Computed values

Formula; Space group; Case; Method; Remark; Result
TiSe2 (0 0 1); Fd-3m, no. 227; slab thickness = 12.6 Å; r²SCAN; -; γ_surf 0.4 J/m²
NiIr2; Pnma, no. 62; neutral iridium vacancy defect (site 2 of 2), 24-atom supercell; rev-vdW-DF2; -; D(E) averaged from about 0.4 eV below to about 0.4 eV above E_F 1.376 states/eV per atom
Ba2TbNbO6; I4/m; (100) surface, 5.9 Å film; GGA-PBEsol; -; E_vac − E_VBM 2.3 eV
SnGaHf4N2 (11-20); P-6m2, no. 187; slab thickness = 6.4 Å; WC; -; D(E) averaged from about 0.2 eV below to about 0.2 eV above E_F 0.554 states/eV per atom
CdHg4SSe4; Imm2; (010) surface, 4.3 Å film; LDA; -; calculated band gap 1.5 eV
W2S3Se; P21/m, no. 11; -; r²SCAN; -; "calculated maximum gap around the Fermi energy 1.070 eV; calculated highest occupied to lowest unoccupied eigenvalue gap 1.070 eV"
Cu4Ag2Ni (1 0 0); I4mm, no. 107; slab thickness = 5.5 Å; r²SCAN; -; "average nearest-neighbor distance ⟨d_NN⟩ 2.489 Å; film thickness (nucleus to nucleus) 4.370 Å; shortest interatomic contact 2.400 Å"
Sc5As3; P63/mcm, no. 193; neutral scandium vacancy defect (8-fold site), supercell of 48 atoms, under scandium-rich conditions; LDA; doubtful: it includes the strain energy of another functional's geometry; defect formation enthalpy ΔH_f 1.5 eV